First-principles data

The (001) surface of Hf5C4N in I4/m (9.2 Å film) was studied in r²SCAN+SOC, where its work function equals 3.45 eV. The (100) surface of PdCo$_2$Ge$_2$ in P4/mbm (film thickness 10.2 Å) was studied in r²SCAN (remark: doubtful), where its work function equals 4.81 eV. The (110) surface of Ti$_4$CO in I4$_1$md (film thickness 7.4 Å) was studied in r²SCAN+D3(BJ), where its work function equals 3.32 eV. A (100) thin film of CaFeNiAs$_2$ (roughly 8 Å in thickness, outermost As sites occupied by Bi) was studied in PBEsol, where its work function equals 3.97 eV.